Simulation summary

[HSE12s] Hf2S5SnTe (No. 156), (0001)-plane biaxial strain: +1.5% (remark: doubtful: the average over energy may be far from the value at the Fermi level itself, and can even change the other way): DOS within ~0.2 eV of EF = 0.058 states/eV per atom
[DFT-PBEsol] B2FePt (No. 38), in the unit cell of FeCoB2: DOS within ~0.2 eV of EF = 0.453 states/eV per atom, average Fermi velocity = 3.207 10⁵ m/s, spin polarisation of the electronic states near the Fermi level = -19.25 %, maximum atom-resolved spin moment = 0.578 Bohr magnetons
[DFT-PBEsol] Ga5Ni2Pt2Ru (No. 99), at p = 6 GPa: DOS within ~0.2 eV of EF = 0.404 states/eV per atom
[DFT-PBEsol] Au4NiY (No. 216): DOS within ~0.2 eV of EF = 0.651 states/eV per atom
[DFT-PBEsol] IrNi4 (No. 139): DOS within ~0.2 eV of EF = 1.749 states/eV per atom, spin polarisation of the electronic states near the Fermi level = -35.84 %, maximum atom-resolved spin moment = 0.581 Bohr magnetons, μ_orb of the most magnetic element = 0.033 Bohr magnetons
[DFT-HSE06] MgNbPt2 (No. 123): DOS within ~0.2 eV of EF = 0.239 states/eV per atom
[DFT (LDA)] Co3Ga2Ni3 (No. 47), (001)-plane biaxial strain: +3.6%: DOS within ~0.2 eV of EF = 1.170 states/eV per atom, spin polarisation of the electronic states near the Fermi level = -79.47 %, maximum atom-resolved spin moment = 1.466 Bohr magnetons
[rMS-RPBEl] WMoNi2 (P4/mmm), on the lattice of WMoRu2: DOS within ~0.2 eV of EF = 1.079 states/eV per atom, average Fermi velocity = 3.307 10⁵ m/s